lead pyrotantalate [Cmc2₁], (130)-oriented surface | DFT (r2SCAN) | E_surf 0.72 J/m²